First-principles data

formula	symmetry	case	functional	remark	result
CaAu₂AgZn₂	#164	under biaxial strain of -1% in the (0001) plane	MACE-MPA-0 (machine-learned potential)	-	average volume per atom 20 Å³/atom
HgTl2PbCl4	C2/m	-	r2SCAN+SOC	-	average volume per atom 31 Å³/atom
La₂CoSn	#160	-	r2SCAN	-	lattice constant a 4.618 Å; c 16.59 Å; ρ 7.406 g/cm^3; average distance from each atom to its closest neighbor 2.894 Å
Al₅P₄As	#119	at p = 3 GPa	vdW-DF3-opt1	-	theoretical minimum direct energy gap 1.547 eV
Be2SnSiP4	I-4	+1% biaxial strain in the (001) plane	PBEsol	doubtful	one-third of the trace of the high-frequency dielectric tensor 10.68; static refractive index n(0) averaged over directions 3.268
InGaAl₂Sb₄	#8	-	r2SCAN	without LO-TO splitting	top zone-centre optical mode 314 cm^-1
YScIn₂N₄	#160	-	LDA	-	electron effective mass 0.35 mₑ
W₂AuPd₃	#25	uniaxially strained by +2.4% along [001]	HSE06	-	theoretical energy gap 0.0 eV
Mg₄BiSbAs₂O₁₂	#38	-	PBEsol	-	directionally averaged hole effective mass (harmonic mean) 3.003 mₑ; maximum phonon frequency at Γ (simulation cell) 928.5 cm^-1
NbPd₆Ga	#123	lattice parameters set to NbNi₆Ga values	PBEsol	-	average distance from each atom to its closest neighbor 2.515 Å; mean distance d_avg of the 12 nearest atoms from the Pd site 2.528 Å
Pt₂IBr₃	#1	-3% equibiaxial strain in (001), other strain components zero	PBEsol	-	total energy per atom referenced to zero strain 5.157 meV/atom; half-trace of the in-plane stress tensor (compression negative) -1.060 GPa
HgAlSI	#156	-	PET-MAD-S 1.6+D3(BJ) (machine-learned potential)	-	average volume per atom 29 Å³/atom
Heusler MnFe₂Ga	-	-	HSE06	not the ground state; doubtful; without LO-TO splitting	top zone-centre optical mode 184 cm^-1
MgTiGa₂	#123	lattice parameters set to MgZrGa₂ values	TASK	-	electronic DOS in a window of about ±0.2 eV centered on the Fermi energy 0.369 states/eV per atom; avg. Fermi velocity v_F 5.481 10⁵ m/s
MnPdNi₂	#123	-	r2SCAN	-	lattice constant a 3.690 Å; c 3.663 Å; ρ 9.277 g/cm^3; average distance from each atom to its closest neighbor 2.600 Å
VMoSiGe₃	#8	-	PBEsol	-	electronic DOS in a window of about ±0.4 eV centered on the Fermi energy 0.366 states/eV per atom; shear modulus (VRH average) 136.0 GPa; E_Hill 322.8 GPa; maximum phonon frequency at Γ (simulation cell) 339.8 cm^-1; energy relative to the composition-weighted average of VMoSi₄ and VMoGe₄ in their C2/m forms 16.71 meV/atom; Poisson's ratio (Voigt–Reuss–Hill average) 0.187
Ti₂Rh	#139	-	PET-OMAD-S (machine-learned potential)	-	average volume per atom 15 Å³/atom
Cu₅Sn₂	#123	-	MACE-MPA-0 (machine-learned potential)	-	C44 40.98 GPa; Poisson's ratio (Voigt–Reuss–Hill average) 0.381
TiF3	Pm-3m	-	MS1	-	electronic DOS in a window of about ±0.2 eV centered on the Fermi energy 0.591 states/eV per atom; avg. Fermi velocity v_F 2.439 10⁵ m/s; DOS spin polarization near E_F 100 %; largest single-site spin moment (m_max) 0.949 μ_B
MgAs₂	#98	-	PET-OMAD-S (machine-learned potential)	-	average volume per atom 24 Å³/atom
Ti₆N	#162	under biaxial strain of +1% in the (0001) plane	r2SCAN	-	average volume per atom 16 Å³/atom
ZrSn₃S₆Te₂	#156	-	HSE06+D3(BJ)	-	electronic DOS in a window of about ±0.4 eV centered on the Fermi energy 0.134 states/eV per atom
MgPb₅SSe₅	#10	under biaxial strain of +3% in the (001) plane	PBEsol	-	average volume per atom 27 Å³/atom
BaAs2O4	R-3m	-	GW (G0W0@r2SCAN)	doubtful: differences from other cells or methods may come from unequal k-meshes, smearings or other settings	theoretical minimum direct energy gap 3.805 eV